Calculated properties

Q: What does r2SCAN meta-GGA give for YPaN2Se (I4mm)?
A: The mean Bader effective charge QB of Y is 2.02 e, the mean Bader effective charge QB of Pa is 2.49 e, the mean Bader effective charge QB of N is -1.60 e and the mean Bader effective charge QB of Se is -1.31 e.

Q: What does r²SCAN+rVV10 give for Cs2CuBr3 (C2/c)?
A: The E_f is -1.48 eV atom⁻¹.

Q: What does r2SCAN meta-GGA give for Mg3W2Al18 (Fd-3m, no. 227)?
A: The G is 67.4 GPa, the Young's modulus is 165 GPa, the Poisson coefficient is 0.23, the density ρ is 3.97 g/cm3, the bulk modulus B is 100 GPa and the universal anisotropy index A^U is 0.04.

Q: What does r2SCAN meta-GGA give for CuMg4O5 (C2/m, no. 12)?
A: The B/G is 1.43, the longitudinal speed of sound is 8.50 km s⁻¹, the transverse acoustic velocity is 5.12 km s⁻¹, the mean sound velocity vm is 5.66 km s⁻¹, the θD is 799 K and the amorphous limit of the lattice thermal conductivity is 2.3 W/m·K.

Q: What does r²SCAN+U give for FrNiAlF6 (Imma)?
A: The mean atomic volume is 14.4 Å3/atom.

Task: estimate the r2SCAN meta-GGA result for Y3Cu3Al8 (Immm, no. 71).
Answer: average Bader volume of Y 16.2 Å³, average Bader volume of Cu 21.2 Å³ and average Bader volume of Al 17.6 Å³

Q: What does r2SCAN meta-GGA give for BaMg2InGa (I4mm, no. 107)?
A: The E_f is -0.40 eV atom⁻¹.

Task: estimate the r²SCAN+rVV10 result for PbIn2SnCl6 (R3, no. 146).
Answer: in-plane electron effective mass m*ab 1.2 m0 and c-axis electron effective mass 0.82 m0

Task: estimate the r2SCAN meta-GGA result for VMoPt4 (Pmmm, no. 47).
Answer: ωp 4.40 eV, root mean square (RMS) electron velocity on the Fermi surface 4.78 ×10⁵ m/s, interconnect figure of merit ρλ 13.7 ×10⁻¹⁶ Ω m², minimum unscreened plasma frequency 3.37 eV, largest principal plasma frequency 5.69 eV and electrical resistivity times electron mean free path (ρ·λ) for transport along the best axis 8.57 ×10⁻¹⁶ Ω m²

Q: What does r²SCAN+rVV10 give for C10H16BrCuN4S2 (C2/c, no. 15)?
A: The electron DOS mass mde is 4.6 m0, the effective conduction band density of states (300 K) is 2.5e+20 per cm³, the splitting between the lowest and second-lowest conduction bands is 0.08 eV, the effective mass (holes) is 15 m0, the density-of-states mass md* for holes is 16 m0 and the hole effective density of states (Nv) at 300 K is 1.6e+21 per cm³.

Q: What does r²SCAN+U give for VP2O6 (C2/c, no. 15)?
A: The 46 component of the elastic stiffness tensor in Voigt notation is -16.4 GPa.

Task: estimate the r2SCAN meta-GGA result for Ag3In2Ga5 (C2/c, no. 15).
Answer: ωp 5.42 eV, root mean square (RMS) electron velocity on the Fermi surface 8.33 ×10⁵ m/s, interconnect figure of merit ρλ 14.8 ×10⁻¹⁶ Ω m², minimum unscreened plasma frequency 4.15 eV, largest principal plasma frequency 6.24 eV and electrical resistivity times electron mean free path (ρ·λ) for transport along the best axis 11.8 ×10⁻¹⁶ Ω m²